First-principles data

bare Ta(110) slab, surface Ta atom (bonded to 10 Ta, and to 2 O of the adsorbate; 0.1 Å above the adsorbate-free surface's top heavy atom) beside intact adsorbed acetic acid, θ = 0.81 nm⁻² / RPBE ΔSCF on r²SCAN+rVV10 geometries (remark: at best metastable, as a reacted form is lower) / core-level Ta 4f7/2 binding energy (from the Fermi level, calibrated to one measured line) 22.35 eV / core-level Ta 4f7/2 binding-energy shift (relative to the substrate's own line) 0.78 eV